crystal  space group  system  method  electron effective mass m* [m₀]
Sc2AlN3  P-3m1  +2.4% uniaxial strain along [0001]  GGA-PBE  0.32
tetragonal InCuGeS₄  No. 82  -  GGA-PBEsol  0.19
GeSb₂SeTe₃  -  2D sheet, +0.5% uniaxial strain along the shortest lattice vector  GLLB-SC  0.12
trigonal Ge₂Sc₂Te₅  No. 164  -  LDA  0.57